First-principles data

Compound  Space group  Case  Functional  Remark  Result
H at an interstitial site in amorphous In-Ga-Zn oxide (In:Ga:Zn = 1:1:2 at. ratio)  -  O-site average, CN(O–Zn) = 4  r²SCAN  a learned potential made the glass; not checked against measurements  site energy relative to the O-site mean in charge state +1 -0.19 eV
MoSi₂  I4/mmm, No. 139  free-standing 0.63 nm diameter [001] nanowire, 18 atoms per unit cell, composition Mo₆Si₁₂, competing magnetic state with local moments up to 0.13 μ_B summing to 0.5 μ_B  r²SCAN  -  energy above the non-magnetic state per 18-atom cell -0.004 eV
CF₃-adsorbed α-cristobalite SiO₂ (101) surface, 4.9 single silanol groups/nm²  -  coverage 0.61 per nm², reacted: split into CHOF2 (with OH from the surface, unbound) and F (on Si), 1 C-F bond opened  ωB97M-V//r2SCAN+rVV10  the same calculation in r2SCAN+rVV10 missed its lab check; other products may be lower  E_ads for reactive adsorption from the gas phase (negative if exothermic) -1.08 eV
elementary step SiCl₃N(C(CH₃)(NCH(CH₃)₂))(CH(CH₃)₂)* → SiCl₂N(C(CH₃)(NCH(CH₃)₂))(CH(CH₃)₂)* + Cl* over NiSi₂(111) with Si termination  -  -  optB88-vdW//rev-vdW-DF2  the same calculation in rev-vdW-DF2 missed its lab check; the saddle is mainly another motion than the bond's breaking  transition-state energy relative to the gas-phase reactant 0.13 eV
amorphous InGaZnO4  -  O atom (bonded to 1 In, 1 Ga and 2 Zn; to 1 In, 1 Ga and 1 Zn without the defect; 2.52 Å from the defect) at an O vacancy holding one H (charge +1; as H on metal; the missing O was bonded to 3 In and 1 Zn; nearest metals Zn at 2.1 Å, In at 2.1 Å, In at 2.6 Å, In at 2.8 Å and Ga at 3.0 Å)  r²SCAN  such values missed their lab check; a learned potential made the glass; the structure isn't a minimum in HSE06  ¹⁷O quadrupole coupling C_Q (eQV_zz/h) 2.78 MHz; η (EFG) 0.29
H-covered GaN(0001) surface  -  neutral Be atom on Ga's site, 75% H coverage of the top-layer atoms, lateral cell area 1.05 nm²  r2SCAN+rVV10  this method missed its lab check; the polar slab has an unscreened field  segregation energy from the fifth atomic layer to the top atomic layer (a covered site) (negative if favourable) 0.00 eV; segregation energy from the fifth atomic layer to the top atomic layer (a threefold site) (negative if favourable) -0.56 eV; seg. energy (5th → 3rd atomic plane, negative if the 3rd is preferred) -0.04 eV
W(110) (clean surface)  -  ordered monolayer of the carboxylic acid C3H6O2 (R-COOH → RCOO* + ½ H2, R = ethyl), molecular coverage 4.04 nm⁻², 2 per periodic cell  rev-vdW-DF2  -  average number of bonds anchoring the adsorbate to the surface 2 per molecule; average adsorbate–substrate bond length d(O–W) 2.10 angstrom
AlNi  Pm-3m, No. 221  Na diffusing by the vacancy mechanism, substitutional on the Ni site, paired with a Ni vacancy, chemical potentials limited by the elemental phases or spontaneous vacancy formation, competing compounds neglected  PBEsol on r2SCAN geometries  the same calculation in r2SCAN missed its lab check; an upper bound; diffusion in real samples may be far faster  activation energy for diffusion including vacancy formation in the nickel-rich limit 3.74 eV; activation energy for diffusion including vacancy formation in the aluminum-rich limit 2.63 eV
wurtzite Al₀.₆₇Sc₀.₃₃N containing 8.33 at.% lanthanum relative to total cations  -  (0001) film, ε_xx = ε_yy = +3%, single SQS cell (Al₂₈Sc₁₆La₄N₄₈), lowest unconstrained switching pathway found, 48 f.u. switched  HSE06 on r2SCAN+rVV10 geometries  not checked against measurements  activation barrier for ferroelectric switching 37.6 meV per formula unit
Cl⁻ formation from gaseous MoClBr₂ by electron-induced ion-pair dissociation, leaving MoBr₂⁺  -  -  r2SCAN-D4//ωB97X-D3(BJ)  not checked against measurements  0 K thermochemical threshold energy 8.75 eV
Zn at the (20-21)[1-210] symmetric tilt grain boundary in hcp Ru  -  one solute atom per 0.72 nm²  r²SCAN  not checked against measurements; the host has moments that may be an artifact  solute segregation energy at the as-cleaved fracture surface, no redistribution to more stable sites, relative to a substitutional site in bulk Ru (negative means attraction to the surface) -1.51 eV
ZrF₄(-111) in the β phase  -  ligand transfer F* + BCl3 → Cl* + BFCl2, which hands Cl to a top Zr atom (originally bonded to 6 F), 1.80 nm² supercell  RPBE//r2SCAN+rVV10  r2SCAN+rVV10 missed its lab check on barriers  activation energy from the adsorbed state 0.36 eV; apparent activation barrier relative to the separated reactants 0.75 eV; transition-state energy relative to the adsorbed products 0.70 eV; effective activation energy E_a,eff (largest uphill climb from any state to a later one, desorption included) 0.75 eV
ScAl7N8  Cm  Sn on Al's site, an ordered alloy, on the 2a site with 4 N neighbours at a mean 1.91 Å, with the pure elements as reservoirs  rev-vdW-DF2 with HSE06 band edges  not checked against measurements  E_form (E_F at midgap) 3.88 eV; favored charge state for the Fermi level at the gap center 1 e
gaseous GaH2(SiMe3)  -  name: dihydrido(trimethylsilyl)gallium  r2SCAN-D4//ωB97X-D3(BJ)  not checked against measurements  vertical ionization energy 8.59 eV; adiabatic IP 7.75 eV; VEA 0.53 eV; adiabatic electron affinity (EA_a) 0.71 eV; vertical detachment energy (VDE) of the anion 1.18 eV
adsorbed PH₃ on fluorinated bixbyite-phase Y₂O₃(111) with a bridging F density of 3.1 nm⁻²  -  adsorbed without dissociation, 0.52/nm²  r2SCAN+rVV10  -  total Bader charge summed over the adsorbate atoms, net of nuclear charge 0.03 e; vacuum energy level shift on adsorption -0.18 eV
bare monoclinic HfO2(001)  -  ordered monolayer of the alcohol C4H10O (R-OH → RO* + H*, R = butyl, H* on a surface anion), 2.53 molecules per nm², 2 per cell  r2SCAN+rVV10 on rev-vdW-DF2 geometries  this kind of calculation missed its lab check; such changes were mostly too negative  surface-dipole contribution to the work function change on coating (vacuum-level step, no band bending) -1.14 eV
aniline adsorbed on bare β-Mo2N(001)  -  coverage 0.69 per nm², intact  rev-vdW-DF2  the surface is metastable, as it has a lower form  shortest C_ads–Mo_surf bond distance 2.26 angstrom
adsorbate-free Co (0001) facet  -  C atom (in C2H6N; bonded to 3 H and N; one of 2 alike) of the adsorbed product of the step SiMe3* → SiMe2* + Me* (earlier: SiMe3(NMe2) dissociates at its bond to NMe2), surface concentration Γ = 1.19 nm⁻²  PBEsol ΔSCF on r2SCAN+rVV10 geometries  not checked against measurements; the product may have lower forms  C 1s BE shift from C attached to 3 H and one N in TMSDMA vapor, after addition of the adsorbate-free substrate's work function -0.97 eV
gas-phase reaction CH3CH2C(O)CHCHCCH → CH2C(O)CHCHCCH + CH3  -  -  PBE0-D3(BJ)  not checked against measurements  enthalpy change for the reaction at 298 K 341.5 kJ mol⁻¹; ΔrS at 298 K, 1 bar 166 J/(mol K)
amorphous Al2O3 between TaN(001) electrodes with 4.8 more O per nm²  -  O atom (bonded to 4 Al at 1.87 to 2.01 Å; 3.8 Å into the amorphous Al2O3 from the electrode's outer plane) in a stack  r²SCAN  one small model of the interface; the stack has a lower, rebuilt form  net atomic charge of O from Bader analysis of the ground state -1.75 e; increase in electron population on the core-hole atom from states within about 1 eV of the Fermi energy 0.00
silicon (100) (clean p(2×2) buckled-dimer starting surface, added fluorine coverage 13.5 nm⁻²)  -  one impact of a neutral 25 eV Ar atom, incident along the normal, on a line that passes 1.99 Å from F 0.9 Å above the top and 1.23 Å from F 0.2 Å below the top, slab at 0 K, depths below the host's highest atom, negative above it  r2SCAN molecular dynamics  one trajectory, not a mean  E_kin of the projectile at 1.2 fs 25.02 eV; E_kin of the projectile at 7.1 fs 24.98 eV; E_kin of the projectile at 13 fs 24.61 eV; E_kin of the projectile at 19 fs 23.04 eV; E_kin of the projectile at 25.4 fs 18.66 eV; E_kin of the projectile at 28.2 fs 16.41 eV
Si2N2O  Cmc21  C on N's site next to a vacancy of N, charge +3, spin 1/2, about C1 symmetry, nucleus: O with 2 Si at 1.61 to 1.64 Å, 2.76 Å from the atom with the most spin  HSE  -  p-orbital spin population in the atom's PAW sphere 0.016 electrons
indium zinc oxide (amorphous, 1 In per 1 Zn)  -  In atom (bonded to 6 O at 2.09 to 2.32 Å), defect-free, melt-quenched sample 4  LAK on r2SCAN geometries  such values missed their lab check, which had only other elements; a learned potential made the glass  quadrupole coupling constant C_Q of ¹¹⁵In -126 MHz
β-Si3N4(0001) with 6.0 NH2 and 6.0 NH per nm²  -  reaction N-Ta(NtBu)(NEt2)2* + NH3 → N-Ta(NtBu)(NH2)(NEt2)* + HNEt2 (co-reactant's ligand exchange; following N-H* + Ta(NtBu)(NEt2)3 → N-Ta(NtBu)(NEt2)2* + HNEt2; the grafted Ta is bonded to one NH of the surface), 1.50 nm² cell  r2SCAN+rVV10  -  d_Ta-N (new bond, final state) 1.99 angstrom
Si-doped rutile TiO₂ (1 Si replacing Ti in 8 formula units)  -  (001) epilayer with 0% strain along both in-plane directions, space group C2/m, axes as in undistorted rutile, ordered a ≤ b  PBEsol on r2SCAN+rVV10 geometries  not checked against measurements  average BEC of Ti along a 5.90 e; mean Ti BEC along b 5.90 e; average c-axis Born charge of titanium 7.21 e; average BEC of Si along a 4.70 e; mean Si BEC along b 4.70 e; average c-axis Born charge of silicon 5.33 e
interstitial C at the (101)[010] symmetric tilt grain boundary in θ-CuAl2  -  4.34 solute atoms per nm²  r2SCAN + Landauer transport  this method missed its lab check on pure metals' clean boundaries; a lower structure of the clean boundary exists  RA_doped − RA_clean 0.441 fΩ m²; area-normalized resistance 1.11 fΩ m²; mean electron reflectance 52.0 %; G/A (Landauer) 0.4685 ×10¹⁵ S/m²
Ti on Mo's site beside an adatom of H in free-standing monolayer 2H-MoTe2  -  -  r2SCAN+rVV10  the same atoms are lower as another defect; not checked against measurements  pairing energy for neutral defects (isolated defects minus complex) 1.08 eV
otherwise H-covered (000-1) surface of 4H-SiC  -  reaction C2H5* → H* + C2H4(g) (β-hydride elimination; the group's β H atom goes to the C atom that bore the alkyl) at two neighbouring top atoms (C-C2H5 and C-H), 0.98 nm² supercell  RPBE//r2SCAN+rVV10  not checked against measurements; a lower path may exist  activation energy barrier (E_a) 3.74 eV; energy barrier of the reverse surface reaction, from adsorbed products 3.46 eV
gas-phase reaction BH2OC(CF3)(CHC(CF3)(O)) → BHOC(CF3)(CHC(CF3)(O)) + H  -  -  r2SCAN-D4//PBE0-D3(BJ)  not checked against measurements  enthalpy change for the reaction at 298 K 178.6 kJ mol⁻¹
glassy Ga₂O₃  -  Ga atom (neighbours O at 1.80, 1.86 and 1.89 Å; nearest metal Ga at 2.95 Å; 1.78 Å from the defect) with the most spin in its sphere at an O vacancy (charge +1; the missing O was bonded to 3 Ga; nearest metals Ga at 1.8 Å, Ga at 1.8 Å, Ga at 2.8 Å, Ga at 3.1 Å and Ga at 3.6 Å)  r²SCAN  a learned potential made the glass; this form is never the stable one in HSE06  s contribution to the local spin moment in the PAW sphere 0.096 electrons; p-orbital spin population in the atom's PAW sphere 0.104 electrons; net spin of d character in the atom's projector augmented-wave sphere 0.006 electrons
clean (110)-oriented InP surface  -  reaction Mg(C5H5)2(g) → MgC5H5* + C5H5* (dissociative adsorption; MgC5H5 goes to the P atom and C5H5 to the In atom) at two bonded surface atoms (bare In and bare P), 1.47 nm² supercell  HSE06-D3(BJ)//r2SCAN+rVV10  r2SCAN+rVV10 missed its lab check on barriers; a higher saddle may lie on the way; the saddle covers only part of the step; the saddle may be that of another motion  activation energy from the adsorbed state 1.03 eV; relative energy of the transition state (zero = separated reactants) -0.44 eV; reverse barrier (from the adsorbed state) 0.88 eV; overall barrier height, largest energy difference between any state and a later, higher one 1.03 eV
AlN(10-10), with one F on each top Al and one H on each top N  -  band of the Al-F stretch of F bonded to Al (one mode per cell), 0.9 nm² cell  GGA-PBEsol  not checked against measurements; rough, from few k-points  total in-plane IR intensity per cell (both components added) 160 km/mol